MgO (Fm-3m) (in shear on (001) along [110], other stresses relaxed) was studied in r²SCAN, where its distance between the Mg-O neighbours that the load stretches most (at 0% shear strain) equals 2.098 Å, its distance between the Mg-O neighbours that the load stretches most (at 1.4% shear strain) equals 2.098 Å, its distance between the Mg-O neighbours that the load stretches most (at 3.5% shear strain) equals 2.101 Å, its distance between the Mg-O neighbours that the load stretches most (at 7% shear strain) equals 2.111 Å, its distance between the Mg-O neighbours that the load stretches most (at 10.5% shear strain) equals 2.128 Å and its distance between the Mg-O neighbours that the load stretches most (at 14% shear strain) equals 2.153 Å.